According to PET-OMAD-S (machine-learned potential), ordered AlSe₀.₅S₀.₅ (Cmmm) (SL with (m, n) = (3, 3)) has a ΔEf of -0.7 eV atom⁻¹.
According to r²SCAN, CoRhMo₂ (Pmmn) has a ΔEf of 0.0 eV atom⁻¹.
At the r²SCAN level, CrRh3Zn2 (P4/mmm) (remark: doubtful: it includes the strain energy of another functional's geometry) shows a ΔEf of -0.3 eV atom⁻¹.
At the MS0 level, MnCu4ZnAl2 (P4/mmm) (remark: doubtful: it includes the strain energy of another functional's geometry) shows a ΔEf of -0.2 eV atom⁻¹.